monoclinic HfO2 (space group P21/c), Zr on Hf's site next to interstitial H, charge +1 by r2SCAN -> Q_Hf (Bader, single atom at r = 2.9 Å from the defect centre) 2.66 e, Q_O (Bader, single atom at r = 3.1 Å from the defect centre) -1.35 e, Q_Hf (Bader, single atom at r = 3.3 Å from the defect centre) 2.65 e, Q_O (Bader, single atom at r = 3.3 Å from the defect centre) -1.36 e, average partial charge from Bader analysis of 2 oxygen atoms 3.4 Å away from the defect center -1.35 e, Q_O (Bader, single atom at r = 3.7 Å from the defect centre) -1.30 e